DFT results

* tetragonal SrAg2AlSb (I4mm, tetragonal): PBE+D3(BJ) theoretical band gap 0.00 eV